DFT results

Q: What does r²SCAN give for RbUO3Br (P21/m)?
A: The Rb 4p orbital occupancy per atom is 6.0, the occupied Rb 4p band centre relative to the VBM is -8.98 eV, the U 6d orbital occupancy per atom is 1.7, the occupied U 6d band centre relative to the VBM is -3.34 eV, the U 5f orbital occupancy per atom is 2.6 and the occupied U 5f band centre relative to the VBM is -1.96 eV.

Task: estimate the r²SCAN+U result for Cl12Na5U2 (P-1).
Answer: U 6d orbital occupancy per atom 1.9, U 5f orbital occupancy per atom 2.8, DOS-weighted average of E − EF over occupied U 5f states -1.21 eV, Cl 3p orbital occupancy per atom 5.5 and DOS-weighted average of E − EF over occupied Cl 3p states -3.60 eV

Q: What does r²SCAN+rVV10 give for C12H16FNO4 (P-1)?
A: The N 2p orbital occupancy per atom is 3.7, the occupied N 2p band centre relative to the VBM is -7.10 eV, the F 2p orbital occupancy per atom is 5.2 and the occupied F 2p band centre relative to the VBM is -6.05 eV.

Task: estimate the r²SCAN result for Al4Ga2Hf3 (C2/m).
Answer: Al 3p orbital occupancy per atom 2.1 and DOS-weighted average of E − EF over occupied Al 3p states -3.54 eV

Q: What does r²SCAN+rVV10 give for CH5ClNO3PZn (P21/c)?
A: The Cl 3p orbital occupancy per atom is 5.7 and the occupied Cl 3p band centre relative to the VBM is -1.01 eV.

Task: estimate the r²SCAN result for GaY5Zn4 (P4/mmm).
Answer: Y 4d orbital occupancy per atom 2.4, DOS-weighted average of E − EF over occupied Y 4d states -1.78 eV, Zn 3d orbital occupancy per atom 9.9, DOS-weighted average of E − EF over occupied Zn 3d states -7.19 eV, Ga 4s orbital occupancy per atom 1.2 and DOS-weighted average of E − EF over occupied Ga 4s states -6.33 eV

Q: What does r²SCAN give for Ca4K2O21Si8 (P-1)?
A: The K 3p orbital occupancy per atom is 6.0, the occupied K 3p band centre relative to the VBM is -11.20 eV, the Si 3p orbital occupancy per atom is 0.9, the occupied Si 3p band centre relative to the VBM is -4.46 eV, the O 2p orbital occupancy per atom is 5.2 and the occupied O 2p band centre relative to the VBM is -2.53 eV.

Q: What does r²SCAN give for AlAu2Cu2MgSc2 (P-4m2)?
A: The Sc 3d orbital occupancy per atom is 2.1, the DOS-weighted average of E − EF over occupied Sc 3d states is -2.27 eV, the Cu 3d orbital occupancy per atom is 9.8, the DOS-weighted average of E − EF over occupied Cu 3d states is -3.11 eV, the Au 5d orbital occupancy per atom is 9.6 and the DOS-weighted average of E − EF over occupied Au 5d states is -5.46 eV.

Q: What does r²SCAN give for N4NiPu2Sr (Cmcm)?
A: The N 2p orbital occupancy per atom is 3.9 and the DOS-weighted average of E − EF over occupied N 2p states is -3.34 eV.

Task: estimate the r²SCAN+rVV10 result for AsClSrZn (R-3m).
Answer: Zn 3d orbital occupancy per atom 10, occupied Zn 3d band centre relative to the VBM -6.99 eV, As 4s orbital occupancy per atom 1.8, occupied As 4s band centre relative to the VBM -10.58 eV, As 4p orbital occupancy per atom 4.8 and occupied As 4p band centre relative to the VBM -2.29 eV

Task: estimate the r²SCAN+rVV10 result for AsLa2Pd (Cmcm).
Answer: La 5d orbital occupancy per atom 2.0, DOS-weighted average of E − EF over occupied La 5d states -2.29 eV, La 4f orbital occupancy per atom 0.2, DOS-weighted average of E − EF over occupied La 4f states -2.10 eV, Pd 4d orbital occupancy per atom 9.3 and DOS-weighted average of E − EF over occupied Pd 4d states -3.22 eV

Q: What does r²SCAN give for MoPdPt (Pmmm)?
A: The Mo 4d orbital occupancy per atom is 5.1, the DOS-weighted average of E − EF over occupied Mo 4d states is -2.94 eV, the Pd 4d orbital occupancy per atom is 9.1, the DOS-weighted average of E − EF over occupied Pd 4d states is -3.69 eV, the Pt 5d orbital occupancy per atom is 8.8 and the DOS-weighted average of E − EF over occupied Pt 5d states is -4.03 eV.

Q: What does r²SCAN+rVV10 give for RbPbYTe3 (P21/m)?
A: The Te 5s orbital occupancy per atom is 1.8, the occupied Te 5s band centre relative to the VBM is -10.34 eV, the Te 5p orbital occupancy per atom is 4.6 and the occupied Te 5p band centre relative to the VBM is -1.79 eV.

Task: estimate the r²SCAN result for Ag2AuGe (C2/c).
Answer: Ge 4p orbital occupancy per atom 3.0 and DOS-weighted average of E − EF over occupied Ge 4p states -3.67 eV

Task: estimate the r²SCAN+rVV10 result for Sb(TeO3)Cl (Pnma).
Answer: Te 5p orbital occupancy per atom 1.9, occupied Te 5p band centre relative to the VBM -4.47 eV, Cl 3p orbital occupancy per atom 5.6, occupied Cl 3p band centre relative to the VBM -1.10 eV, O 2p orbital occupancy per atom 5.0 and occupied O 2p band centre relative to the VBM -3.09 eV

Q: What does r²SCAN+U+rVV10 give for RbMnICl2 (P21/m)?
A: The Cl 3p orbital occupancy per atom is 5.7 and the occupied Cl 3p band centre relative to the VBM is -1.95 eV.

Task: estimate the r²SCAN+rVV10 result for Ca6As2PN (P21/c).
Answer: N 2p orbital occupancy per atom 4.9 and occupied N 2p band centre relative to the VBM -1.36 eV

Q: What does r²SCAN+rVV10 give for BrCl (Cmcm)?
A: The Br 4p orbital occupancy per atom is 4.9, the occupied Br 4p band centre relative to the VBM is -2.05 eV, the Cl 3p orbital occupancy per atom is 5.1 and the occupied Cl 3p band centre relative to the VBM is -2.89 eV.

Task: estimate the r²SCAN result for Ir6PtRh (P4/mmm).
Answer: Rh 4d orbital occupancy per atom 8.1, DOS-weighted average of E − EF over occupied Rh 4d states -3.72 eV, Ir 5d orbital occupancy per atom 7.8, DOS-weighted average of E − EF over occupied Ir 5d states -3.77 eV, Pt 5d orbital occupancy per atom 8.8 and DOS-weighted average of E − EF over occupied Pt 5d states -4.60 eV

Task: estimate the r²SCAN+rVV10 result for C10H10BaO8S2 (C2/c).
Answer: Ba 5p orbital occupancy per atom 6.0, occupied Ba 5p band centre relative to the VBM -10.68 eV, H 1s orbital occupancy per atom 0.6, occupied H 1s band centre relative to the VBM -6.03 eV, C 2p orbital occupancy per atom 2.9 and occupied C 2p band centre relative to the VBM -4.58 eV

Q: What does r²SCAN give for AlCa3Pt3 (Cmcm)?
A: The Pt 5d orbital occupancy per atom is 9.3, the DOS-weighted average of E − EF over occupied Pt 5d states is -3.42 eV, the Al 3p orbital occupancy per atom is 2.4 and the DOS-weighted average of E − EF over occupied Al 3p states is -3.35 eV.

Q: What does r²SCAN give for Bi2Pd9Sn (P4/mmm)?
A: The Bi 6s orbital occupancy per atom is 1.7, the DOS-weighted average of E − EF over occupied Bi 6s states is -11.52 eV, the Bi 6p orbital occupancy per atom is 3.0 and the DOS-weighted average of E − EF over occupied Bi 6p states is -4.74 eV.

Q: What does r²SCAN+rVV10 give for Ba2AgBi3 (Pmm2)?
A: The Ba 5p orbital occupancy per atom is 6.0, the DOS-weighted average of E − EF over occupied Ba 5p states is -14.34 eV, the Ag 4d orbital occupancy per atom is 9.9, the DOS-weighted average of E − EF over occupied Ag 4d states is -5.18 eV, the Bi 6s orbital occupancy per atom is 1.9 and the DOS-weighted average of E − EF over occupied Bi 6s states is -10.95 eV.

Task: estimate the r²SCAN+rVV10 result for C12H9ClN2O2Ru (P-1).
Answer: N 2p orbital occupancy per atom 3.5, occupied N 2p band centre relative to the VBM -5.13 eV, H 1s orbital occupancy per atom 0.7, occupied H 1s band centre relative to the VBM -5.61 eV, Ru 4d orbital occupancy per atom 6.9 and occupied Ru 4d band centre relative to the VBM -2.09 eV